Computed values

| crystal | space group | functional | formation energy [eV per atom] |
|---|---|---|---|
| LaNi2Zn | P63/mmc | PBE | -0.34 |
| Sr2ZrHfO6 | P4/mbm | PBEsol | -3.46 |
| ordered InP0.25As0.75 | R3m | PET-OMAD-S (machine-learned potential) | -0.19 |
| Pb4SSe3 | P4/mmm | PBEsol | -0.53 |